Simulation summary

r2SCAN meta-GGA gives an O atom (bonded to 2 In and 1 Ga; 3.00 Å from the defect) at interstitial H (charge -1; as H on metal; nearest metals Zn at 1.6 Å, Zn at 2.6 Å, Ga at 2.7 Å, Zn at 3.1 Å and In at 3.1 Å) in underdense amorphous InGaZnO4 of density 5.24 g/cm³ (remark: such values missed their lab check; a learned potential made the glass; usually not the lowest form at this charge) a ¹⁷O QCC (C_Q) of 5.50 MHz and an asymmetry η_Q of the quadrupole coupling tensor of 0.41. HSE06 on r2SCAN geometries gives an O atom (bonded to 3 Ga at 1.79 to 2.22 Å) in amorphous Ga-Zn-O with Ga:Zn = 5:1 (non-defective cell, melt-quench realization 1) (remark: such values missed their lab check; a learned potential made the glass) a ¹⁷O QCC (C_Q) of -5.67 MHz. LAK on r2SCAN geometries predicts that an O atom (bonded to 2 In, 1 Ga and 1 Zn; 3.17 Å from the defect) at interstitial H (charge -1; as H on metal; nearest metals Zn at 1.6 Å, Zn at 1.7 Å, Ga at 2.8 Å, Zn at 3.3 Å and Ga at 3.3 Å) in amorphous In-Ga-Zn-O (In:Ga:Zn = 2:1:2) (remark: such values missed their lab check; a learned potential made the glass; usually not the lowest form at this charge) has a ¹⁷O QCC (C_Q) of -1.76 MHz. r2SCAN meta-GGA predicts that an O atom (bonded to 2 In, 1 Ga and 1 Zn; to 2 In and 1 Ga without the defect; 3.91 Å from the defect) at an O vacancy (charge +2; the missing O was bonded to 3 In and 1 Zn; nearest metals In at 2.2 Å, In at 2.6 Å, Zn at 2.7 Å, In at 2.7 Å and In at 3.3 Å) in amorphous In-Ga-Zn-O (In:Ga:Zn = 2:1:1) (remark: such values missed their lab check; a learned potential made the glass; includes a lasting rearrangement of the glass) has a ¹⁷O QCC (C_Q) of 4.52 MHz and an asymmetry η_Q of the quadrupole coupling tensor of 0.63.